t-tellurium, C$_{\mathrm{Te}}$ center
functional: r2SCAN+rVV10 with HSE06 band edges
remark: a further charge may be stable; this method missed its lab check
maximum stable charge state: 0.00 e

alpha-quartz silicon(IV) oxide, N$_{\mathrm{O}}$ center
functional: r2SCAN with HSE06 band edges
remark: this method missed its lab check
maximum stable charge state: 1 e
q$_{min}$ (lowest stable charge state): -1 e

zinc-blende GaAs (F-43m), Mn on Ga's site
functional: HSE06 hybrid DFT
remark: this method missed its lab check
maximum stable charge state: 0.00 e
q$_{min}$ (lowest stable charge state): -1 e

cubic yttrium sesquioxide (Ia$\bar{3}$), As$_{\mathrm{Y}}$ center, site 8a, first coordination shell 6 × O, average site–O distance 2.28 Å
functional: r2SCAN with HSE06 band edges
maximum stable charge state: 2 e
q$_{min}$ (lowest stable charge state): -2 e

bixbyite scandium sesquioxide, Zr$_{\mathrm{Sc}}$ center, site 8a, first coordination shell 6 × O, average site–O distance 2.12 Å
functional: DD-RSH-CAM
remark: this method missed its lab check
maximum stable charge state: 1 e
q$_{min}$ (lowest stable charge state): -1 e

rutile GeO2 (P42/mnm), Si on O's site
functional: r2SCAN with HSE06 band edges
remark: a further charge may be stable
maximum stable charge state: 4 e
q$_{min}$ (lowest stable charge state): 1 e

zinc-blende GeSi (F-43m), S on Ge's site
functional: DD-RSH-CAM
remark: a further charge may be stable
maximum stable charge state: 2 e
q$_{min}$ (lowest stable charge state): 0.00 e

wurtzite CdS (P63mc), interstitial B
functional: DD-RSH-CAM
remark: a lower state may be missing; this method missed its lab check
maximum stable charge state: 3 e
q$_{min}$ (lowest stable charge state): 0.00 e